{"compound": "N interstitial in an Ru(0001)/amorphous HfO₂/Ru(0001) stack", "system": "1.0 Å from the electrode's outer plane at interface 1, 10.5×10¹³ per cm²", "method": "LAK", "remark": "one site in one model", "number of electrons transferred from the defect to the electrode (Bader)": -1.15, "nitrogen Bader charge [e]": -1.25}
{"compound": "H on O's site in a stack of monoclinic HfO2(010) between Mo(110) electrodes with 5.6 more O per nm²", "system": "1.8 Å from the electrode's outer plane at interface 1, at a site bonded to 2 Hf + 1 Mo, 9.4×10¹³ per cm²", "method": "hybrid DFT (HSE06)", "remark": "one site in one model", "number of electrons transferred from the defect to the electrode (Bader)": 0.48, "hydrogen Bader charge [e]": -0.60}
{"compound": "F_O substitutional defect in an Ru(0001)/amorphous Al₂O₃/Ru(0001) metal-insulator-metal stack", "system": "2.4 Å from the electrode's outer plane at interface 1, at a site bonded to 2 Al + 1 Ru, 10.5×10¹³ per cm²", "method": "hybrid DFT (HSE06)", "remark": "one site in one model; run without spin", "number of electrons transferred from the defect to the electrode (Bader)": 0.52, "fluorine Bader charge [e]": -0.95}
{"compound": "O interstitial in an Pt(111)/amorphous Al₂O₃/Pt(111) stack", "system": "1.5 Å from the electrode's outer plane at interface 2, 9.9×10¹³ per cm²", "method": "DFT (r2SCAN)", "remark": "one site in one model", "number of electrons transferred from the defect to the electrode (Bader)": -1.05, "closest-neighbor bond length of the O atom, to Al [Å]": 1.78, "oxygen Bader charge [e]": -1.17}
{"compound": "F on O's site in a stack of monoclinic HfO2(010) between Pt(111) electrodes", "system": "2.4 Å from the electrode's outer plane at interface 1, at a site bonded to 2 Hf + 1 Pt, 9.4×10¹³ per cm²", "method": "hybrid DFT (HSE06)", "remark": "one site in one model; run without spin", "number of electrons transferred from the defect to the electrode (Bader)": 0.37, "fluorine Bader charge [e]": -0.82}
{"compound": "Al substituting for Hf in an orthorhombic Hf₀.₅Zr₀.₅O₂ capacitor with W(001) electrodes", "system": "3.1 Å from the electrode's outer plane at interface 1, in the orthorhombic Hf0.5Zr0.5O2, at a site bonded to 6 O, 7.5×10¹³ per cm²", "method": "DFT (PBEsol)", "remark": "one site in one model", "number of electrons transferred from the defect to the electrode (Bader)": -0.34, "aluminum Bader charge [e]": 2.52}
{"compound": "substitutional N_O in a TiN(111)/o-Hf₀.₅Zr₀.₅O₂/TiN(111) stack", "system": "8.8 Å from the electrode's outer plane at interface 2, in the orthorhombic Hf0.5Zr0.5O2, at a site bonded to 2 Hf + 1 Zr, 6.3×10¹³ per cm²", "method": "LAK", "remark": "one site in one model", "number of electrons transferred from the defect to the electrode (Bader)": -0.02, "nitrogen Bader charge [e]": -1.75}
{"compound": "Al_Hf in the TiN(001)–m-HfO₂(010)–TiN(001) capacitor stack with 7.5 surplus O per nm²", "system": "3.4 Å from the electrode's outer plane at interface 1, in the monoclinic HfO2, at a site bonded to 7 O, 9.4×10¹³ per cm²", "method": "LAK", "remark": "one site in one model; the defect moves or rebonds away from this site", "number of electrons transferred from the defect to the electrode (Bader)": -0.33, "aluminum Bader charge [e]": 2.60}
{"compound": "interstitial O in a stack of amorphous SiO2 between W(110) electrodes with 1.8 more O per nm²", "system": "1.2 Å from the electrode's outer plane at interface 1, 8.8×10¹³ per cm²", "method": "LAK", "remark": "one site in one model; unstable Bader basins", "number of electrons transferred from the defect to the electrode (Bader)": -1.13, "oxygen Bader charge [e]": -1.21}
{"compound": "Si_Al substitutional defect in an Mo(110)/amorphous Al₂O₃/Mo(110) metal-insulator-metal stack", "system": "3.1 Å from the electrode's outer plane at interface 1, in the amorphous Al2O3, at a site bonded to 4 O, 8.9×10¹³ per cm²", "method": "DFT (PBEsol)", "remark": "one site in one model", "number of electrons transferred from the defect to the electrode (Bader)": 0.34, "silicon Bader charge [e]": 3.22}
{"compound": "oxygen vacancy in TiN(001)/amorphous Ta₂O₅/TiN(001) capacitor stack with 5.2 nm⁻² of additional oxygen", "system": "4.2 Å from the electrode's outer plane at interface 2, in the amorphous Ta2O5, at a site bonded to 2 Ta, 8.6×10¹³ per cm²", "method": "LAK", "remark": "one site in one model; only metastable here", "number of electrons transferred from the defect to the electrode (Bader)": 0.00}
{"compound": "H_O in a stack of (010)-oriented m-ZrO₂ between (001)-oriented TiN electrodes", "system": "1.8 Å from the electrode's outer plane at interface 1, at a site bonded to 1 Ti + 2 Zr, 9.2×10¹³ per cm²", "method": "hybrid DFT (HSE06)", "remark": "one site in one model", "number of electrons transferred from the defect to the electrode (Bader)": 0.30, "hydrogen Bader charge [e]": -0.66}